DFT results

Within DFT (r2SCAN), CuPt4CoFe2 [P4mm] is found to have a mean Bader charge (Fe) of 0.79 e, a mean Bader charge (Co) of 0.61 e, a mean Bader charge (Pt) of -0.64 e and a mean Bader charge (Cu) of 0.36 e.
YCr2O6 [P-31m] was studied in r²SCAN+U, where its log moment slope with log volume equals 0.73 and its hydrostatic bulk modulus equals 162 GPa.
Within DFT (r2SCAN), Au2LaGe2 [P4/nmm] is found to have a formation energy of -0.6 eV per atom.
Within DFT (r2SCAN), Ti6FeCo5 [Cmmm] is found to have a states at the Fermi level per eV per atom of its element (Ti 3d) of 0.68, a states at the Fermi level per eV per atom of its element (Fe 3d) of 0.27 and a states at the Fermi level per eV per atom of its element (Co 3d) of 0.20.
Within DFT (r2SCAN), Sr3Ag3Ga8 [Immm] is found to have a shear modulus of 35.7 GPa, a Young's modulus of 89.4 GPa, a Poisson ratio of 0.25, a density of 6.50 g/cm³, a hydrostatic bulk modulus of 60.3 GPa and a universal anisotropy index of 0.54.
Tl2Cu3Se6O18 [P-1] was studied in DFT (r2SCAN), where its gap slope with pressure equals -19.1 meV/GPa, its calculated gap slope with log volume equals 0.47 eV, its calculated least direct gap slope with log volume equals 1.17 eV, its log moment slope with log volume equals 0.02 and its hydrostatic bulk modulus equals 24.8 GPa.
Ir2NiNb [P4/mmm] was studied in DFT (r2SCAN), where its sizes of spin moments (with spin-orbit coupling, Ni) equals 0.46 μB, its sizes of spin moments (with spin-orbit coupling, Ir) equals 0.19 μB and its net spin moment (with spin-orbit coupling) equals 0.69 μB per formula unit.
ordered Ba0.5Sr1.5Au [C2/m] was studied in DFT (r2SCAN) (remark: metallic, and in good metals electrons carry most of the heat), where its bulk over shear modulus equals 2.21, its longitudinal sound speed equals 2.39 km/s, its transverse sound speed equals 1.27 km/s, its mean sound speed equals 1.42 km/s, its Debye temperature equals 124 K and its minimum lattice thermal conductivity equals 0.24 W/(m K).